DFT results

## PbC$_2$O$_4$ (space group C2/c, no. 15)
r2SCAN+rVV10 results
mean distance from the Pb site to its 4 nearest neighbours: 2.494 Å

## TaTiCo$_2$ (space group P4/mmm, no. 123), -3% uniaxial deformation along [001]
r²SCAN results
mean transverse strain: 1.113 %

## Y$_4$PtAl$_3$ (space group Pmm2, no. 25), biaxially strained by -1.5% in the (010) plane
TPSS results
theoretical band gap: 0.00 eV

## Fe$_3$As (space group P6$_3$/mmc, no. 194)
r²SCAN results
bulk modulus: 139 GPa